Measurements on In0.5Al0.5P (alloy, F-43m) find a smallest direct gap of 2.61 eV (film, 6e+17 carriers per cm³, p-type cladding layer in laser structure, photoreflectance). HSE06@PBE predicts that ordered In0.5Al0.5P (P3m1, no. 156) has a theoretical smallest direct gap of 2.369 eV.
DFT (PBEsol) predicts that a two-dimensional crystal of ordered Hf0.75Zr0.25Se1.75Te0.25 (biaxial strain ε_∥ = +2.4%) has a theoretical smallest direct gap of 0.253 eV.
HSE06@PBE predicts that In2Al3NP4 (Cm, no. 8) ((010)-plane biaxial strain: -2%) has a theoretical smallest direct gap of 1.763 eV.
HSE06@PBE gives ordered MoS1.25Se0.75 (P3m1, no. 156) ((0001)-plane biaxial strain: +2.4%) a theoretical smallest direct gap of 1.603 eV.